rev-vdW-DF2 predicts that a Hf atom occupying a Sc lattice site in scandium niobium cobalt antimonide ScNbCo$_2$Sb$_2$ (space group R3m) (substitution level 1/4) (remark: doubtful: it includes the strain energy of another functional's geometry) has a substitutional energy of 0.99 eV.
LDA predicts that a Bi atom occupying a Se lattice site in HfSeTe (space group P3m1) (substitution level 1/9) (remark: doubtful: it includes the strain energy of another functional's geometry) has a substitutional energy of 2.39 eV.